First-principles data

We ran r²SCAN+rVV10 on KCu3O2 in P-3m1 and found that its enthalpy of formation is -0.75 eV per atom.
When Pb3(CO3)2F2 in C2, #5 is calculated with r²SCAN+rVV10 (remark: without LO-TO splitting), the highest-frequency Γ mode without LO–TO splitting is 1462 cm^-1.
We ran r²SCAN on SrAg2SiS4 in I222 and found that its mean atomic volume is 22.0 Å³/atom.
We ran HSE on NaPt2Se3 in R-3m, #166 and found that its computed minimum direct energy gap is 1.25 eV.
We ran r²SCAN on Mg2Ni3GaH2 in P4/mmm, #123 and found that its density ρ is 5.88 g cm⁻³, its E_coh is 3.37 eV per atom and its D(EF) is 0.256 per eV per atom.
We ran r²SCAN on LuFe4B in P6/mmm, #191 and found that its modulus of rigidity is 92 GPa and its modulus of elasticity in tension is 232 GPa.
When Li2Ga3 in I41/amd is calculated with r²SCAN, the mean atomic volume is 16.5 Å³/atom.
When PtGa in P63/mmc, #194 is calculated with r²SCAN, the density ρ is 13.04 g cm⁻³, the E_hull (compound itself excluded from the hull) is -72 meV per atom, the E_coh is 4.97 eV per atom and the D(EF) is 0.23 per eV per atom.